Crystal, Symmetry, System, Method, Remark, a_iso(⁷³Ge) [MHz], Anisotropic ⁷³Ge hyperfine coupling constant b (A∥ = a + 2b) [MHz]
germanium, -, "substitutional vanadium atom, at the measured lattice, charge -1, spin 1, about Td symmetry, nucleus: Ge with 4 Ge at 2.44 to 2.45 Å, 4.02 Å from the atom with the most spin, mean of 12 alike", r²SCAN on HSE06 geometries, the isotropic part lacks core polarization, -4.31, -0.07
α-quartz GeO2, P3121, "Al on Ge's site next to P on Ge's site, charge +1, spin 1/2, about C1 symmetry, nucleus: Ge with 4 O at 1.72 to 1.83 Å, 1.83 Å from the atom with the most spin", DD-PBE0 on HSE06 geometries, "HSE06, which gave the structure, may spread the hole too far; the isotropic part lacks core polarization", 13.7, 0.44